Formula  Case  Functional  Remark  Result
InGaZnO<sub>4</sub> in the amorphous phase  O atom (bonded to 1 In and 2 Ga; 2.57 Å from the defect) at an O vacancy holding one H (charge -1; as H on metal; the missing O was bonded to 1 In, 1 Ga and 2 Zn; nearest metals Ga at 1.7 Å, Zn at 2.0 Å, Zn at 2.4 Å, In at 3.1 Å and Ga at 3.2 Å)  LAK on r2SCAN geometries  such values missed their lab check; a learned potential made the glass; it may ionize in a larger cell; metals trap two of the electrons, and in HSE06 such forms are almost never as stable as charge +1  quadrupole coupling C_Q of ¹⁷O 4.00 MHz
(101)-oriented α-cristobalite SiO<sub>2</sub> with 4.9 single surface silanol groups per square nanometer  etch step (*O)3Si(CH3) + HF(g) → (*O)2SiF(CH3) + *OH (HF breaking the Si-O back bond), lateral cell size: 1.63 nm²  transition-state theory on HSE06-D3(BJ)//r2SCAN+rVV10 with a CCSD(T) cluster correction  r2SCAN+rVV10 missed its lab check on barriers  log10 of the rate of crossing the barrier in s⁻¹ (from the gas at 1 Torr, per free site, 25 °C) -17.5; log10 of the rate of crossing the barrier in s⁻¹ (from the gas at 1 Torr, per free site, 250 °C) -9.0; log10 of the rate of crossing the barrier in s⁻¹ (from the gas at 1 Torr, per free site, 600 °C) -4.4; log10 of the rate constant of crossing the barrier in s⁻¹ (from the adsorbed state, 25 °C) -16.3; log10 of the rate constant of crossing the barrier in s⁻¹ (from the adsorbed state, 250 °C) -4.1; log10 of the rate constant of crossing the barrier in s⁻¹ (from the adsorbed state, 600 °C) 2.5
F_O in amorphous In-Ga-Zn-O (In:Ga:Zn = 10:1:1)  O site with d(O–Ga) = 1.87 Å and d(O–In) = 2.19, 2.31 Å in the defect-free cell  HISS  a learned potential made the glass; not checked against measurements; one site in one model; includes a lasting rearrangement of the glass  transition level below conduction band (+1/-1) -1.17 eV
organosilicate glass (SiCOH) with CH3/Si = 2/3 (Si<sub>27</sub>C<sub>18</sub>O<sub>45</sub>H<sub>54</sub> model)  one Cl2 molecule, at the bottleneck of one simulation cell, centered 1.96 Å from the nearest atom of the unperturbed glass, shortest guest–host contact Cl···H 2.62 Å  transition-state theory on r2SCAN+rVV10  not checked against measurements; the glass is a bond-switching model; may hold only below about 10^5 Pa; for the intact gas, which may also react with the glass; a lower path may be missing; uncertain by an order of magnitude or more; a real film may be far more permeable  log10 of the permeability in mol/(m s Pa) (that cell's, dilute gas, 25 °C) -18.0
bare Ru(0001)  band of the wag of CH2 bonded to C and three Ru (mixed with the twist of CH2 bonded to C and three Ru; antisymmetric deformation of CH3 bonded to C; one mode per cell) at the reacting site before the step Et* + H* → C2H6 (earlier: C2H6 dissociates at a bond to H), 1.0 nm² cell  r2SCAN+rVV10  such values missed their lab check in r2SCAN+rVV10  harmonic wavenumber 1427 cm-1; harmonic wavenumber with D in place of H 1064 cm-1
W adatom overlayer on Si-terminated WSi<sub>2</sub>(112) (tetragonal phase)  periodic surface cell of 1.24 square nanometres  RPBE//rev-vdW-DF2  not checked against measurements  mean formation energy per adsorbate (0.8 per nm², against W(s)) 1.31 eV; mean formation energy per adsorbate (17.7 per nm², against W(s)) 0.84 eV; mean formation energy per adsorbate (19.3 per nm², against W(s)) 0.92 eV
the aqueous equilibrium [Ru(H2O)6]³⁺ + C4H4NO2⁻ ⇌ [Ru(C4H4NO2)(H2O)5]²⁺ + H2O  ligand, in any protonation state: succinimidate  r2SCAN-D4/SMD//B3LYP-D4 with no outer waters  the same calculation in ωB97M-V/SMD missed its lab check; the method's mean absolute error on like measurements is 8.8 log units  log10 of the binding constant at 25 °C 25.9
zinc- and silicon-codoped wurtzite AlN, with 16.7% and 16.7% of cation sites occupied, respectively  fully relaxed, single Al<sub>32</sub>Zn<sub>8</sub>Si<sub>8</sub>N<sub>48</sub> SQS  r2SCAN+rVV10  this method missed its lab check  electromechanical coupling kt² 4.1 %
CoSi<sub>2</sub>(111) without adsorbates, its outer trilayer consisting of one Co plane between two Si planes  C atom (bonded to N and 3 C; C-N 1.49 Å, C-C 1.53 Å) of intact adsorbed SiH2(NHtBu)2, areal coverage of 0.91 per square nanometer  r2SCAN on r2SCAN+rVV10 geometries  at best metastable, as a reacted form is lower  Bader charge of C (ground state) 0.43 e
Mg-Zr co-doped h-BN-like GaN (4.17% Mg, 4.17% Zr of cation sites), constrained to be planar  fully relaxed, single Ga<sub>44</sub>Mg<sub>2</sub>Zr<sub>2</sub>N<sub>48</sub> SQS  r2SCAN+rVV10  -  effective coordination number of Ga 3.6; mean bond length of Ga 1.945 Å; effective coordination number of Mg 4.2; mean bond length of Mg 2.078 Å; effective coordination number of Zr 4.4; mean bond length of Zr 2.090 Å
MoOCl<sub>4</sub>* → MoCl<sub>4</sub>* + O* on Mo(110) precovered with 10.7 O/nm²  periodic surface cell of 1.12 square nanometres  r2SCAN+rVV10//rev-vdW-DF2  the same calculation in rev-vdW-DF2 missed its lab check on clean surfaces' barriers; the layer has a lower arrangement that the search missed; the barrier may be far too high, as the path may not begin at the reactant's lowest pose; the layer rearranges into a higher form than its reference, and a lower one may exist  energy of the transition state relative to the gas-phase reactant -2.71 eV; energy of the transition state less that on the clean surface, both relative to the gas 3.90 eV
chlorinated monoclinic HfO2(-111), with 9.2 Cl per nm²  reaction Hf* + 4 Cl* + HNMe2(g) → Hf vacancy + HfCl3(NMe2)(g) + HCl(g) at a top Hf atom (originally bonded to 4 O and 3 Cl), 1.31 nm² cell  RPBE//r2SCAN+rVV10  r2SCAN+rVV10 missed its lab check on which materials etch; includes the strain of a crowded layer; may include a rearrangement of the surface  overall reaction energy per atom removed -1.59 eV
gaseous ScCp2(SH)  -  PBE0-D3(BJ)  -  shortest Sc-C distance (centre to ligand) 2.443 Å; longest Sc-C distance (centre to ligand) 2.462 Å; Sc-S distance (centre to ligand) 2.441 Å; intrinsic atomic orbital charge on the central Sc 1.23 e; Bader charge on the central Sc 1.81 e
gas-phase reaction Sn(NMe2)4 + HF → SnF(NMe2)3 + HNMe2  -  ωB97M-V//PBE0-D3(BJ)  not checked against measurements; the reactants first form a complex; the barrier from the reactants' complex may be much higher  activation enthalpy at 298 K (one step, from separated reactants) -55.1 kJ/mol; Gibbs energy of activation at 298 K and 1 bar (one step, from separated reactants) -14 kJ/mol; Gibbs energy of activation at 500 K and 1 bar (one step, from separated reactants) 14 kJ/mol; Gibbs energy of activation at 700 K and 1 bar (one step, from separated reactants) 42 kJ/mol
gaseous Rh(CO)2⁻  singlet, anion of: dicarbonylrhodium  ωB97X-D3(BJ)  -  Hirshfeld charge on the Rh atom -0.20 e; Hirshfeld charge on each carbonyl ligand -0.40 e
amorphous Al<sub>2</sub>O<sub>3</sub> surface bearing 7.2 OH groups per nm²  tricarbonyl(trimethylenemethane)ruthenium adsorbed on a full inhibitor layer of ethanol (bound by EtOH + OH* → C2H5O* + H2O; 5.4 per nm²), less one molecule per cell,, 1.11 nm² periodic slab model  HSE06-D3(BJ)//r2SCAN+rVV10  not checked against measurements; one patch of a glass that a learned potential made; the slab has a lower form  molecular adsorption energy (negative if bound) -0.75 eV
amorphous multicomponent oxide with In, Ga and Zn cations in a mole ratio of 4:2:3  O atom (neighbours Ga at 1.85 Å (which has 4 O), Ga at 1.85 Å (4 O), In at 2.21 Å (6 O)), non-defective cell, melt-quench realization 2, spectrum broadened by 1 eV, photon energies calibrated using the experimental ZnO peak  LAK with a full core hole on r2SCAN geometries  such values missed their lab check; a learned potential made the glass  onset of the O K-edge absorption (where the cross-section reaches 0.25 Mb) 532.60 eV; centroid of the O K-edge absorption (over 528 to 548 eV) 538.69 eV; peak energy of the O K-edge absorption (1st of 3 peaks) 535.4 eV; peak energy of the O K-edge absorption (2nd of 3 peaks) 537.6 eV; peak energy of the O K-edge absorption (3rd of 3 peaks) 546.5 eV
Cl-terminated Si(001)-(2×1) with rebonded SB steps  reaction PH3(g) + Cl* → PH2* + HCl(g) (exchange with a surface group; the two bonds swap partners) at a surface Si atom that is rebonded to a step, 4.73 nm² simulation cell  r2SCAN+rVV10  not checked against measurements; includes a rearrangement after desorption  desorption energy of the gaseous product -0.07 eV
an extra K atom in organosilicate glass (SiCOH) with one methyl group to three Si  charge +1, mean over cells' lowest sites  r²SCAN  this method missed its lab check; the glass is a bond-switching model  distance from K to its nearest atom 2.77 Å
β-Ga<sub>2</sub>O<sub>3</sub>  Au-for-Ga substitution (Au<sub>Ga</sub>), minimum-energy configuration at every charge state  r²SCAN  not checked against measurements  lowest principal value of the elastic dipole (positive if it expands the crystal) (charge 0) 5.8 eV; middle principal value of the elastic dipole (positive if it expands the crystal) (charge 0) 7.6 eV; highest principal value of the elastic dipole (positive if it expands the crystal) (charge 0) 18.3 eV
TiN(111), with a full layer of O in the places of the next N  in-plane supercell area: 0.93 nm2  rev-vdW-DF2//r2SCAN+rVV10  -  work function 5.81 eV
β-Si3N4(0001) with 6.0 F and 6.0 NH per nm²  recoil ejection of H from the surface, H recoil perpendicular to and away from the surface, site 0.45 Å below the outermost atom, 1 H–N surface bond, cell area 1.50 nm², 0 K  r2SCAN molecular dynamics  not checked against measurements  outward kinetic energy left to the H once it has escaped (estimated after a recoil of 5.455 eV) 0.19 eV; outward kinetic energy left to the H once it has escaped (estimated after a recoil of 7.332 eV) 2.14 eV
T-phase (P4mm) BaTiO<sub>3</sub> (001) layer between two grounded Pt (001) contacts  17 cation-containing layers, TiO<sub>2</sub> facing the electrodes, film at -3% equibiaxial strain, face-centred cubic Pt strained into registry with it, atomically abrupt, monodomain  PBEsol on r2SCAN+rVV10 geometries  not checked against measurements; a band edge is near the Fermi level in r2SCAN+rVV10, so carriers may spill into the film  out-of-plane electric field in the film (negative if it opposes the polarization) -1.8 MV/cm
interstitial H near the interface of Al2O3 on 4H-SiC(0001)  4.8 Å into the 4H-SiC from interface 2, the C face, (000-1), of 4H-SiC against Al2O3, bonded to 1 C + 1 Si at charge +1, bonded to 3 Si at charge -1  HSE  one site in one model  net spin moment (charge state +1) 0.00 μB; length of the H atom's shortest bond, to C (charge state +1) 1.11 Å; intrinsic atomic orbital (IAO) charge of the H atom (charge state +1) 0.26 e